We ran scalar-relativistic CCSD(T) on an isolated pair of neutral He and Sb atoms (lowest electronic state found, classical scattering by the repulsive part of the potential, by centre-of-mass energy) (remark: not checked against measurements) and found that its diffusion cross section at 100 eV is 1.82 Å², its diffusion cross section at 300 eV is 0.900 Å², its diffusion cross section at 1000 eV is 0.363 Å² and its diffusion cross section at 3000 eV is 0.135 Å².